Simulation summary

With r2SCAN, we obtain for tetragonal OsO₂ [I4/m] a net magnetic moment of 0.00 μB per atom. With r2SCAN+U, we obtain for tetragonal CrCuO₄ [P4/nmm] a net magnetic moment of 0.00 μB per atom. Calculations on monoclinic AcRa₂SbO₆ [P2₁] with HSE06 yield a net magnetic moment of 0.00 μB per atom. With r2SCAN+U, we obtain for FeCrO4 [I-4] a net magnetic moment of 0.67 μB per atom. Calculations on orthorhombic OsGdB₄ [Pbam] with r2SCAN (remark: the magnetic order is undecided) yield a net magnetic moment of 0.00 μB per atom. Calculations on tetragonal PdLi₂H₂ [I4/mmm] with r2SCAN yield a net magnetic moment of 0.00 μB per atom. With r2SCAN+rVV10, we obtain for orthorhombic Zn₂Cu₂PtGd [Amm2] a net magnetic moment of 1.26 μB per atom. With r2SCAN+U, we obtain for tetragonal Pa₂CoCeO₈ [I4/mmm] a net magnetic moment of 0.00 μB per atom.